Task: estimate the DFT-HSE06 result for WRb2F6 (space group P-3m1).
Answer: calculated minimum direct band gap 2.04 eV

Task: estimate the DFT-HSE06 result for BiAc2Rb3S6 (space group C2/m).
Answer: calculated minimum direct band gap 3.92 eV, calculated band-gap energy (incl. SOC) 3.13 eV and calculated direct gap Eg,dir with spin-orbit coupling included 3.15 eV

Task: estimate the DFT-HSE06 result for VTiHgI6 (space group P312).
Answer: calculated minimum direct band gap 0.68 eV and calculated band-gap energy (incl. SOC) 0.54 eV

Task: estimate the DFT-HSE06 result for CaGe2NbO7 (space group C2).
Answer: calculated minimum direct band gap 2.21 eV

Q: What does r2SCAN+rVV10 give for PdK2ICl3 (space group Amm2)?
A: The calculated minimum direct band gap is 0.89 eV and the calculated band-gap energy (incl. SOC) is 0.83 eV.

Task: estimate the DFT-HSE06 result for CsAlH5As3O12 (space group Cc).
Answer: calculated minimum direct band gap 5.76 eV and calculated band-gap energy (incl. SOC) 5.76 eV

Task: estimate the DFT-HSE06 result for C13H12ClNO (space group P-1).
Answer: calculated minimum direct band gap 4.41 eV and calculated band-gap energy (incl. SOC) 4.39 eV

Task: estimate the DFT-HSE06 result for PtTl2BrCl5 (space group I4mm).
Answer: calculated minimum direct band gap 2.43 eV, calculated band-gap energy (incl. SOC) 2.30 eV and calculated direct gap Eg,dir with spin-orbit coupling included 2.39 eV

Task: estimate the DFT-HSE06 result for Ti2PuNa3S6 (space group C2/m).
Answer: calculated minimum direct band gap 1.09 eV

Q: What does DFT-HSE06 give for C7H15B10N (space group P-1)?
A: The calculated minimum direct band gap is 5.32 eV and the calculated band-gap energy (incl. SOC) is 5.29 eV.

Q: What does r2SCAN+rVV10 give for PbRb2HBr5 (space group Cmc2_1)?
A: The calculated minimum direct band gap is 3.22 eV and the calculated band-gap energy (incl. SOC) is 2.69 eV.

Task: estimate the r2SCAN+U+rVV10 result for NbFe2Br8 (space group C2/m).
Answer: calculated minimum direct band gap 0.61 eV

Q: What does DFT-HSE06 give for UMgRb2Te4 (space group P2/m)?
A: The calculated minimum direct band gap is 1.95 eV.

Task: estimate the DFT-HSE06 result for NOF (space group P2_12_12_1).
Answer: calculated minimum direct band gap 5.15 eV and calculated band-gap energy (incl. SOC) 4.91 eV

Q: What does DFT-HSE06 give for NaCaMgFeSi4O12 (space group C2)?
A: The calculated minimum direct band gap is 4.29 eV.

Q: What does DFT-r2SCAN give for ZrBaLi2S4 (space group I-42m)?
A: The calculated minimum direct band gap is 3.22 eV.